compound & case & functional & remark & ionization potential [eV] \\
\hline
α-PbCl2-type MnF2(001) surface & 10.3 Å thick layer & HSEsol & not the ground state & 7.42 \\